Computed values

WC run on Ni2Ge (P6_3/mmc) finished: volume = 11.6 Å³/atom
DFT-PBE run on ZnSnS2, 2D slab finished: hole mass (harmonic mean over directions) = 2.069 m_e
GLLB-SC run on rhombohedral BaTiO3 (R3m), +1.2% biaxial strain in the (0001) plane finished: hole mass (harmonic mean over directions) = 1.617 m_e
EAM (force field) run on Mo2W (C2/m), biaxially strained by -2% in the (001) plane finished: volume = 15.4 Å³/atom